Calculated properties

hexagonal Hf3TiBi2As2 (#187); r²SCAN+SOC; density of states within about 0.4 eV of the Fermi energy: 0.345 states/eV per atom
orthorhombic La4CoBiSb (#38), uniaxial [100] strain of +3%, laterally clamped; r2SCAN meta-GGA; calculated energy gap: 0.00 eV
trigonal RuRh2Al3 (#164); DFT (PBEsol); volume per atom: 13.1 A^3/atom
monoclinic ZnPb4Te2Se3 (#8); DFT (PBEsol); calculated energy gap: 0.27 eV